## a-InGaZnO (In:Ga:Zn = 4:1:1), In atom (bonded to 6 O; 3.69 Å from the defect) at an O vacancy holding one H (charge +1; as H on metal; the missing O was bonded to 3 In; nearest metals In at 2.1 Å, In at 2.2 Å, In at 2.9 Å, In at 3.7 Å and In at 3.7 Å)
r²SCAN results
remark: not checked against measurements; a learned potential made the glass; without the cell's charged background, about 0.2 eV higher per unit of positive charge; with the core hole its sign may differ
In 1s binding energy shift in the initial-state approximation, relative to the In mean in the pristine film: -0.48 eV
initial-state ΔBE(In 1s) vs. the same atom without the defect: 0.04 eV

## amorphous In-Ga-Zn oxide (In:Ga:Zn = 3:1:1), In atom (bonded to 6 O; 3.47 Å from the defect) at an O vacancy (charge 0; the missing O was bonded to 1 In and 2 Ga; nearest metals In at 1.4 Å, Ga at 1.8 Å, Ga at 2.3 Å, In at 3.5 Å and In at 3.5 Å)
r²SCAN results
remark: not checked against measurements; a learned potential made the glass; it may ionize in a larger cell; with the core hole its sign may differ
In 1s binding energy shift in the initial-state approximation, relative to the In mean in the pristine film: -0.43 eV
initial-state ΔBE(In 1s) vs. the same atom without the defect: 0.03 eV

## indium gallium oxide (amorphous, 1 In per 5 Ga), In atom (bonded to 5 O; 3.54 Å from the defect) at interstitial H (charge -1; as a hydroxyl; nearest metals Ga at 2.3 Å, Ga at 2.7 Å, Ga at 2.7 Å, Ga at 2.7 Å and In at 2.8 Å)
r²SCAN results
remark: not checked against measurements; a learned potential made the glass; metals trap two of the electrons, and in HSE06 such forms are almost never as stable as charge +1; includes a lasting rearrangement of the glass; without the cell's charged background, about 0.2 eV higher per unit of positive charge; with the core hole its sign may differ
In 1s binding energy shift in the initial-state approximation, relative to the In mean in the pristine film: 0.00 eV
initial-state ΔBE(In 1s) vs. the same atom without the defect: 0.10 eV

## indium gallium oxide (amorphous, 3 In per 1 Ga), In atom (bonded to 5 O; to 6 O without the defect; 3.36 Å from the defect) at an O vacancy holding two H (charge 0; as two H on metals; the missing O was bonded to 2 In and 2 Ga; nearest metals Ga at 1.8 Å, In at 2.3 Å, Ga at 2.5 Å, In at 2.6 Å and Ga at 3.5 Å)
r²SCAN results
remark: not checked against measurements; a learned potential made the glass; with the core hole its sign may differ
In 1s binding energy shift in the initial-state approximation, relative to the In mean in the pristine film: 0.40 eV
initial-state ΔBE(In 1s) vs. the same atom without the defect: 0.25 eV

## indium gallium oxide (amorphous, 1 In per 2 Ga), In atom (bonded to 6 O; to 5 O without the defect; 3.64 Å from the defect) at interstitial H (charge -1; as H on metal; nearest metals Ga at 1.7 Å, In at 1.9 Å, Ga at 3.0 Å, Ga at 3.3 Å and In at 3.3 Å)
r²SCAN results
remark: not checked against measurements; a learned potential made the glass; usually not the lowest form at this charge; without the cell's charged background, about 0.2 eV higher per unit of positive charge; with the core hole its sign may differ
In 1s binding energy shift in the initial-state approximation, relative to the In mean in the pristine film: -0.05 eV
initial-state ΔBE(In 1s) vs. the same atom without the defect: -0.34 eV

## amorphous In-Ga-Zn oxide (In:Ga:Zn = 3:2:1), In atom (bonded to 5 O; 2.83 Å from the defect) at interstitial H (charge +1; as a hydroxyl; nearest metals Ga at 2.5 Å, In at 2.6 Å, In at 2.8 Å, In at 3.1 Å and In at 3.3 Å)
r²SCAN results
remark: not checked against measurements; a learned potential made the glass; without the cell's charged background, about 0.2 eV higher per unit of positive charge; with the core hole its sign may differ
In 1s binding energy shift in the initial-state approximation, relative to the In mean in the pristine film: 0.27 eV
initial-state ΔBE(In 1s) vs. the same atom without the defect: 0.15 eV

## indium zinc oxide (amorphous, 2 In per 1 Zn), In atom (bonded to 5 O; 3.91 Å from the defect) at interstitial H (charge -1; as H on metal; nearest metals Zn at 1.7 Å, In at 2.1 Å, In at 3.0 Å, Zn at 3.3 Å and In at 3.9 Å)
r²SCAN results
remark: not checked against measurements; a learned potential made the glass; usually not the lowest form at this charge; without the cell's charged background, about 0.2 eV higher per unit of positive charge; with the core hole its sign may differ
In 1s binding energy shift in the initial-state approximation, relative to the In mean in the pristine film: -0.12 eV
initial-state ΔBE(In 1s) vs. the same atom without the defect: 0.01 eV

## indium zinc oxide (amorphous, 5 In per 1 Zn), In atom (bonded to 5 O; 2.48 Å from the defect) at an O vacancy holding one H (charge -1; as H on metal; the missing O was bonded to 4 In; nearest metals In at 1.7 Å, In at 2.4 Å, In at 2.4 Å, In at 2.8 Å and Zn at 3.4 Å)
r²SCAN results
remark: not checked against measurements; a learned potential made the glass; metals trap two of the electrons, and in HSE06 such forms are almost never as stable as charge +1; without the cell's charged background, about 0.2 eV higher per unit of positive charge; with the core hole its sign may differ
In 1s binding energy shift in the initial-state approximation, relative to the In mean in the pristine film: -0.33 eV
initial-state ΔBE(In 1s) vs. the same atom without the defect: -0.15 eV

## indium zinc oxide (amorphous, 1 In per 3 Zn), In atom (bonded to 5 O; 3.49 Å from the defect) at an O vacancy with one H 3.5 Å away (charge -1; as H on metal; the missing O was bonded to 1 In and 3 Zn; the metals nearest to the vacant site are Zn at 1.5 Å, Zn at 2.0 Å, Zn at 2.1 Å, In at 2.1 Å and In at 3.5 Å)
r²SCAN results
remark: not checked against measurements; a learned potential made the glass; it may ionize in a larger cell; metals trap two of the electrons, and in HSE06 such forms are almost never as stable as charge +1; without the cell's charged background, about 0.2 eV higher per unit of positive charge; with the core hole its sign may differ
In 1s binding energy shift in the initial-state approximation, relative to the In mean in the pristine film: 0.01 eV
initial-state ΔBE(In 1s) vs. the same atom without the defect: 0.13 eV

## a-InGaZnO₄ (cooling rate 270 K/ps), In atom (with a share of the trapped electrons; neighbours O at 2.11, 2.11 and 2.19 Å; nearest metal Ga at 2.62 Å; 1.33 Å from the defect) at an O vacancy with one H 2.7 Å away (charge -1; as H on metal; the missing O was bonded to 1 In, 1 Ga and 1 Zn; the metals nearest to the vacant site are In at 1.3 Å, Ga at 1.6 Å, Zn at 2.7 Å, In at 3.1 Å and Ga at 3.4 Å)
r²SCAN results
remark: not checked against measurements; a learned potential made the glass; metals trap two of the electrons, and in HSE06 such forms are almost never as stable as charge +1; without the cell's charged background, about 0.2 eV higher per unit of positive charge; with the core hole its sign may differ
In 1s binding energy shift in the initial-state approximation, relative to the In mean in the pristine film: 0.35 eV
initial-state ΔBE(In 1s) vs. the same atom without the defect: 0.60 eV

## a-InGaZnO (In:Ga:Zn = 1:4:1), In atom (bonded to 5 O; to 6 O without the defect; 2.60 Å from the defect) at an O vacancy (charge +2; the missing O was bonded to 1 In, 1 Ga and 1 Zn; nearest metals Ga at 2.4 Å, Zn at 2.6 Å, In at 2.6 Å, Ga at 2.8 Å and Ga at 2.9 Å)
r²SCAN results
remark: not checked against measurements; a learned potential made the glass; without the cell's charged background, about 0.2 eV higher per unit of positive charge; with the core hole its sign may differ
In 1s binding energy shift in the initial-state approximation, relative to the In mean in the pristine film: 0.06 eV
initial-state ΔBE(In 1s) vs. the same atom without the defect: 0.60 eV

## a-InGaZnO (In:Ga:Zn = 2:3:1), In atom (bonded to 6 O; 2.92 Å from the defect) at interstitial H (charge +1; as a hydroxyl; nearest metals In at 2.5 Å, In at 2.6 Å, In at 2.8 Å, In at 2.9 Å and Ga at 3.1 Å)
r²SCAN results
remark: not checked against measurements; a learned potential made the glass; without the cell's charged background, about 0.2 eV higher per unit of positive charge; with the core hole its sign may differ
In 1s binding energy shift in the initial-state approximation, relative to the In mean in the pristine film: -0.71 eV
initial-state ΔBE(In 1s) vs. the same atom without the defect: 0.15 eV

## a-InGaZnO (In:Ga:Zn = 2:1:2), In atom (bonded to 5 O; 3.38 Å from the defect) at an O vacancy holding one H (charge -1; as H on metal; the missing O was bonded to 2 In and 1 Ga; nearest metals Ga at 1.6 Å, In at 1.6 Å, In at 2.8 Å, Ga at 3.2 Å and Zn at 3.5 Å)
r²SCAN results
remark: not checked against measurements; a learned potential made the glass; it may ionize in a larger cell; metals trap two of the electrons, and in HSE06 such forms are almost never as stable as charge +1; without the cell's charged background, about 0.2 eV higher per unit of positive charge; with the core hole its sign may differ
In 1s binding energy shift in the initial-state approximation, relative to the In mean in the pristine film: 0.03 eV
initial-state ΔBE(In 1s) vs. the same atom without the defect: 0.27 eV

## amorphous In-Ga oxide (In:Ga = 1:1), In atom (bonded to 5 O; 2.75 Å from the defect) at interstitial H (charge +1; as a hydroxyl; nearest metals Ga at 2.3 Å, Ga at 2.5 Å, In at 2.7 Å, In at 2.8 Å and Ga at 3.3 Å)
r²SCAN results
remark: not checked against measurements; a learned potential made the glass; includes a lasting rearrangement of the glass; without the cell's charged background, about 0.2 eV higher per unit of positive charge; with the core hole its sign may differ
In 1s binding energy shift in the initial-state approximation, relative to the In mean in the pristine film: 0.29 eV
initial-state ΔBE(In 1s) vs. the same atom without the defect: 0.11 eV

## indium zinc oxide (amorphous, 1 In per 1 Zn), In atom (with a share of the trapped electrons; neighbours O at 2.09, 2.10 and 2.18 Å; nearest metal In at 2.96 Å; 3.32 Å from the defect) at interstitial H (charge -1; as a hydroxyl; nearest metals Zn at 2.6 Å, Zn at 2.6 Å, In at 2.7 Å, In at 2.7 Å and Zn at 3.0 Å)
r²SCAN results
remark: not checked against measurements; a learned potential made the glass; it may ionize in a larger cell; metals trap two of the electrons, and in HSE06 such forms are almost never as stable as charge +1; includes a lasting rearrangement of the glass; without the cell's charged background, about 0.2 eV higher per unit of positive charge; with the core hole its sign may differ
In 1s binding energy shift in the initial-state approximation, relative to the In mean in the pristine film: 0.09 eV
initial-state ΔBE(In 1s) vs. the same atom without the defect: 0.09 eV

## amorphous In-Ga-Zn oxide (In:Ga:Zn = 5:1:6), In atom (bonded to 5 O; 3.86 Å from the defect) at an O vacancy (charge +2; the missing O was bonded to 3 In and 1 Ga; nearest metals In at 2.4 Å, In at 2.5 Å, Ga at 2.6 Å, In at 2.8 Å and Zn at 3.4 Å)
r²SCAN results
remark: not checked against measurements; a learned potential made the glass; without the cell's charged background, about 0.2 eV higher per unit of positive charge; with the core hole its sign may differ
In 1s binding energy shift in the initial-state approximation, relative to the In mean in the pristine film: 0.31 eV
initial-state ΔBE(In 1s) vs. the same atom without the defect: 0.20 eV

## a-InGaZnO (In:Ga:Zn = 2:1:3), In atom (bonded to 6 O; 2.82 Å from the defect) at two interstitial H from a split H2 (charge 0; as one H on metal and a hydroxyl; the metals nearest to either H are Zn at 1.7 Å, Zn at 1.8 Å, Zn at 2.2 Å, In at 2.6 Å and In at 2.8 Å)
r²SCAN results
remark: not checked against measurements; a learned potential made the glass; with the core hole its sign may differ
In 1s binding energy shift in the initial-state approximation, relative to the In mean in the pristine film: 0.17 eV
initial-state ΔBE(In 1s) vs. the same atom without the defect: 0.32 eV

## amorphous In-Ga oxide (In:Ga = 2:1), In atom (bonded to 5 O; 3.89 Å from the defect) at an O vacancy (charge 0; the missing O was bonded to 1 In and 2 Ga; nearest metals Ga at 1.7 Å, Ga at 2.0 Å, In at 2.4 Å, In at 2.9 Å and Ga at 3.7 Å)
r²SCAN results
remark: not checked against measurements; a learned potential made the glass; it may ionize in a larger cell; with the core hole its sign may differ
In 1s binding energy shift in the initial-state approximation, relative to the In mean in the pristine film: 0.16 eV
initial-state ΔBE(In 1s) vs. the same atom without the defect: 0.00 eV

## amorphous In-Ga-Zn oxide (In:Ga:Zn = 5:1:3), In atom (neighbours O at 2.07, 2.13, 2.14, 2.16 and 2.26 Å; nearest metal Zn at 3.09 Å; 3.61 Å from the defect) at interstitial H (charge +1; as a hydroxyl; nearest metals In at 2.5 Å, In at 2.6 Å, Zn at 2.6 Å, In at 2.7 Å and Zn at 2.7 Å)
r²SCAN results
remark: not checked against measurements; a learned potential made the glass; without the cell's charged background, about 0.2 eV higher per unit of positive charge; with the core hole its sign may differ
In 1s binding energy shift in the initial-state approximation, relative to the In mean in the pristine film: 0.22 eV
initial-state ΔBE(In 1s) vs. the same atom without the defect: 0.31 eV

## a-InGaZnO (In:Ga:Zn = 4:2:3), In atom (bonded to 5 O; 2.78 Å from the defect) at an O vacancy with one H 2.7 Å away (charge -1; as H on metal; the missing O was bonded to 1 In, 1 Ga and 1 Zn; the metals nearest to the vacant site are Zn at 1.8 Å, In at 1.8 Å, In at 2.8 Å, In at 2.9 Å and Ga at 3.1 Å)
r²SCAN results
remark: not checked against measurements; a learned potential made the glass; metals trap two of the electrons, and in HSE06 such forms are almost never as stable as charge +1; without the cell's charged background, about 0.2 eV higher per unit of positive charge; with the core hole its sign may differ
In 1s binding energy shift in the initial-state approximation, relative to the In mean in the pristine film: 0.26 eV
initial-state ΔBE(In 1s) vs. the same atom without the defect: 0.30 eV

## amorphous In-Zn oxide (In:Zn = 1:5), In atom (bonded to 6 O; 3.86 Å from the defect) at two interstitial H from a split H2 (charge 0; as one H on metal and a hydroxyl; the metals nearest to either H are Zn at 1.7 Å, Zn at 1.7 Å, Zn at 2.3 Å, Zn at 2.4 Å and Zn at 2.6 Å)
r²SCAN results
remark: not checked against measurements; a learned potential made the glass; with the core hole its sign may differ
In 1s binding energy shift in the initial-state approximation, relative to the In mean in the pristine film: 0.20 eV
initial-state ΔBE(In 1s) vs. the same atom without the defect: 0.20 eV

## amorphous In₂O₃ (a-In₂O₃), In atom (bonded to 5 O; 3.75 Å from the defect) at an O vacancy with one H 3.8 Å away (charge -1; as H on metal; the missing O was bonded to 3 In; the metals nearest to the vacant site are In at 1.8 Å, In at 1.9 Å, In at 2.2 Å, In at 3.5 Å and In at 3.5 Å)
r²SCAN results
remark: not checked against measurements; a learned potential made the glass; it may ionize in a larger cell; metals trap two of the electrons, and in HSE06 such forms are almost never as stable as charge +1; without the cell's charged background, about 0.2 eV higher per unit of positive charge; with the core hole its sign may differ
In 1s binding energy shift in the initial-state approximation, relative to the In mean in the pristine film: 0.27 eV
initial-state ΔBE(In 1s) vs. the same atom without the defect: -0.12 eV